DFT results

With HSE06, we obtain for the O_{i}–Ti_{In} center in cubic indium oxide (charge 0, spin 1/2, on the In site with 6 O at a mean 2.19 Å, about C1 symmetry, nucleus: O with 1 Ti at 1.95 Å, 1 O at 2.04 Å and 2 In at 2.12 to 2.23 Å, 2.04 Å from the atom with the most spin) (remark: this charge is never the stable one) a principal ¹⁷O hyperfine value (smallest in size) of -0.77 MHz, a principal ¹⁷O hyperfine value (middle in size) of -1.51 MHz, a principal ¹⁷O hyperfine value (largest in size) of -224 MHz and a core-polarization part of the isotropic ¹⁷O hyperfine coupling of 65.8 MHz.
Calculations on N on O's site in amorphous InGaZnO4 of low density (5.24 g/cm³) (at an O site originally bonded to Ga at 1.82 Å, In at 2.15 Å, In at 2.19 Å, Fermi level at the conduction band minimum, against ½N2 and ½O2) with HSE06 (remark: a learned potential made the glass; not checked against measurements, and a related check on crystals missed; a single hole may be bound too weakly; one site in one model) yield a formation energy (charge 0) of 4.81 eV.
Calculations on perovskite-phase SrTiO3 ((111) film clamped to the lattice of BaSnO3, space group Cc, pseudocubic axes a ≤ b ≤ c) with r2SCAN+rVV10 (remark: this method missed its lab check; the cell is polar, so this may be a frozen ferroelectric's response; r2SCAN+rVV10 missed a lab check of how strain shifts anatase's soft mode; omits the quantum motion that keeps real SrTiO3 non-polar) yield a soft-mode frequency along a of 124 cm-1, a soft-mode frequency along b of 74 cm-1, a soft-mode frequency along c of 74 cm-1, a soft-mode share of the ionic permittivity along a of 0.33, a soft-mode share of the ionic permittivity along b of 0.22 and a soft-mode share of the ionic permittivity along c of 0.23.
With rev-vdW-DF2, we obtain for the surface reaction NHNH_ads → NHN_ads + H_ads on single-crystal Ir(211) a N-H distance in the transition state (breaking bond) of 1.37 Å, a magnitude of the transition state's imaginary frequency (rigid slab) of 1261 cm-1, a net Bader charge on the adsorbate in the transition state of -0.33 e and a zero-point correction to the forward barrier of -0.21 eV.
Calculations on the intermediate in the aqueous cleavage of the Si-O bond of Si(CH3)2(CH2OC(O)(C(CH3)(=CH2)))-OCH3 by acid hydrolysis with H3O⁺ (3 further explicit waters, etchant at 1 mol/L, associative path; at this point: adduct) with B3LYP-D4/C-PCM yield a Si-O distance (bond to the leaving group) of 1.894 Å.
Calculations on P on Te's site in ZnTe [F-43m] with DD-RSH-CAM (remark: this method missed its lab check) yield a highest stable charge of 0.00 e and a lowest stable charge of -1 e.
With HSE06 on r2SCAN+rVV10 geometries, we obtain for the antipolar Pbca phase of HfO2 with Al substituted on 6.25% of the cation sites and 1.56% of the O sites vacant for charge compensation (-2% biaxial strain relative to the polar phase's (001) plane, lowest-energy orientation for this phase, one Hf30Al2O63 SQS cell) (remark: not checked against measurements) an energy relative to the polar Pca21 film of -25.8 meV per formula unit.
Calculations on interstitial H in a stack of monoclinic HfO2(010) between TiN(001) electrodes with 7.5 more O per nm² (2.1 Å from the electrode's outer plane at interface 1, 9.4×10¹³ per cm²) with r2SCAN (remark: one site in one model) yield a number of Bader electrons that the electrode gains from the defect of 0.42, a length of the H atom's shortest bond, to O of 0.990 Å and a Bader charge of the H atom of 0.64 e.